* amorphous Ta2O5, one Kr atom, at one cell's bottleneck, in a ring of 6 Ta and 6 O atoms, centred 1.27 Å from the nearest atom of the undisturbed glass, closest contact Kr to O 2.65 Å: rev-vdW-DF2 on r2SCAN+rVV10 geometries (remark: not checked against measurements; a learned potential made the glass; bonds of the glass change) barrier to permeation (highest point of the easiest path through the glass, relative to the free gas) 3.82 eV, barrier to diffusion (highest point of the easiest path through the glass, relative to the lowest site) 4.10 eV
* amorphous InGaO_x (In/Ga = 1/2), O atom (neighbours Ga at 1.82 Å (which has 4 O), Ga at 1.83 Å (4 O), In at 2.32 Å (5 O); 3.37 Å from the defect) at an O vacancy holding one H (charge +1; as H on metal; the missing O was bonded to 1 In and 2 Ga; nearest metals Ga at 1.9 Å, In at 2.2 Å, Ga at 2.3 Å, Ga at 3.1 Å and Ga at 3.7 Å): r²SCAN (remark: such values missed their lab check; a learned potential made the glass) quadrupole coupling C_Q of ¹⁷O 4.89 MHz, field-gradient asymmetry η 0.39
* hexagonal lanthanum oxide (P-3m1), N-vacancy pair (NO–VLa), charge +1, at a 4-fold site of O, C1 symmetry, local vibrational mode: the 3rd highest of 3: PBEsol at r2SCAN's lattice (remark: its lab check passed, but had no case like this) harmonic wavenumber 661 cm-1
* amorphous phase of In-Ga-Zn-O with 1:3:6 cation stoichiometry, O atom (bonded to 1 Ga and 3 Zn; 3.67 Å from the defect) at an O vacancy (charge +2; the missing O was bonded to 1 In and 3 Zn; nearest metals Zn at 2.2 Å, Zn at 2.2 Å, Zn at 2.3 Å, In at 2.4 Å and Zn at 3.0 Å): r²SCAN (remark: such values missed their lab check; a learned potential made the glass; includes a lasting rearrangement of the glass) quadrupole coupling C_Q of ¹⁷O -1.87 MHz, field-gradient asymmetry η 0.29
* tetragonal strontium titanate, Zn replacing Ti (ZnTi), charge -1, spin 1/2, about C1 symmetry, nucleus: O with 1 Ti at 1.82 Å, 1 Zn at 2.05 Å and 4 Sr at 2.68 to 2.84 Å, 2.93 Å from the atom with the most spin, mean of 2 alike: HSE06 (remark: this charge is never the stable one; some of the distortion may be the host's own) principal ¹⁷O hyperfine value (smallest in size) -0.94 MHz, principal ¹⁷O hyperfine value (middle in size) -0.98 MHz, principal ¹⁷O hyperfine value (largest in size) -6.57 MHz, core-polarization part of the isotropic ¹⁷O hyperfine coupling 1.45 MHz
* β-Si3N4(0001) surface with 6.0 NH2 and 6.0 NH groups per nm², O atom (in C2CoNO3; bonded to C; one of 2 alike) of the adsorbed product of the step Co(CO)3(NO) → Co(CO)2(NO)* + CO, coverage 0.67 per nm²: r2SCAN+rVV10 (remark: the product may have lower forms) bond length O-C 1.15 Å, height above the adsorbate-free surface's top heavy atom 3.3 Å
* gaseous PH2(OEt), name: ethoxyphosphine: binary-encounter-Bethe (BEB) theory on G0W0 levels//ωB97X-D3(BJ) (remark: not checked against measurements) total electron-impact ionization cross section at 100 eV 11.4 Å², total electron-impact ionization cross section at 200 eV 9.01 Å², total electron-impact ionization cross section at 500 eV 5.27 Å², total electron-impact ionization cross section at 1000 eV 3.19 Å²
* SiHOC(CF3)(CHC(CF3)(O))(a) → SiOC(CF3)(CHC(CF3)(O))(a) + H(a) on iridium(100): harmonic transition-state theory on RPBE//rev-vdW-DF2 (remark: the barrier may be far too high, as the top wasn't joined to the reactant; no saddle, as the path falls straight to the products) log10 of the forward rate constant in s⁻¹ (200 °C) 6.2, log10 of the forward rate constant in s⁻¹ (300 °C) 7.4, log10 of the forward rate constant in s⁻¹ (400 °C) 8.3, log10 of the backward rate constant in s⁻¹ (300 °C, per site at unit coverages) 2.1
* C (Fd-3m), Mg on C's site next to S on C's site, charge +1, spin 1/2, about C3v symmetry, nucleus: C with 4 C at 1.50 to 1.60 Å and 1 Mg at 1.95 Å, 1.59 Å from the atom with the most spin, mean of 3 alike: PBEsol on HSE06 geometries isotropic ¹³C hyperfine coupling a -2.18 MHz, axial ¹³C hyperfine coupling b (A∥ = a + 2b) 2.81 MHz, net spin on the atom (in its Voronoi cell) 0.019 electrons
* Cl/Ru(10-10) with 6.5 Cl atoms nm⁻² adsorbed on the originally clean surface, reaction Cl(g) → Cl(surface), 0.92 nm² cell: rev-vdW-DF2//r2SCAN+rVV10 (remark: r2SCAN+rVV10 missed its lab check; r2SCAN+rVV10's magnetism here may be an artefact) mean reaction energy (from zero up to this coverage) -3.87 eV
* cubic scandium oxide (Ia-3), Pt hopping between interstitial positions, path: the lowest for long-range travel, charge +2: r²SCAN (remark: not checked against measurements) migration barrier 1.35 eV
* TaSi2 (P6222), free-standing 0.87 nm thick (0001) film, 4 atomic layers, 300 K, current along [10-10]: RPBE on rescaled r2SCAN geometries (remark: not checked against measurements) ballistic conductance per width 6.37 G₀/nm, ballistic conductance per cross-sectional area 0.559 ×10¹⁵ S/m², ratio to the bulk's ballistic conductance per area 1.58, ratio to the bulk's conductivity (at the same constant relaxation time) 1.27
* bare m-HfO2(-111) surface, Si atom (bonded to 3 H and Si, and to O of the surface) of intact adsorbed Si2H6, coverage 0.76 per nm²: r2SCAN ΔSCF on r2SCAN+rVV10 geometries (remark: its lab check passed, but had no case like this; at best metastable, as a reacted form is lower) core-level Si 2p3/2 binding energy (from the vacuum level of the adsorbate-free surface, calibrated to one measured line) 105.81 eV
* gaseous Pd(OH)(hfac), name: (hexafluoroacetylacetonato)(hydroxo)palladium: G0W0@ωB97X-D3(BJ)//ωB97X-D3(BJ) (remark: not checked against measurements) binding energy of occupied level 7 (counted from the highest, with levels of like energy grouped) 12.7 eV, binding energy of occupied level 8 (counted from the highest, with levels of like energy grouped) 13.0 eV, binding energy of occupied level 9 (counted from the highest, with levels of like energy grouped) 15.2 eV, binding energy of occupied level 10 (counted from the highest, with levels of like energy grouped) 15.7 eV, binding energy of occupied level 11 (counted from the highest, with levels of like energy grouped) 16.3 eV, binding energy of occupied level 12 (counted from the highest, with levels of like energy grouped) 16.3 eV
* amorphous GaZnO_x (Ga/Zn = 1/5), Zn atom (bonded to 4 O; 3.04 Å from the defect) at interstitial H (charge -1; as H on metal; nearest metals Zn at 1.7 Å, Zn at 2.0 Å, Zn at 2.4 Å, Zn at 2.5 Å and Zn at 2.9 Å): r²SCAN (remark: such values missed their lab check; a learned potential made the glass; usually not the lowest form at this charge; the sign means little, as η is near 1) quadrupole coupling C_Q of ⁶⁷Zn -21.1 MHz, field-gradient asymmetry η 0.94
* (110) surface of tungsten carrying 0.9 F per nm² on the terrace, etch step *WOF + *F → WOF2(g) (the W is an adatom, and takes F from the terrace), 1.13 nm² cell: r2SCAN+rVV10 (remark: not checked against measurements; a structure isn't fully relaxed; its electronic state is in doubt; the open-shell product is less sure) desorption energy of the gaseous product 5.05 eV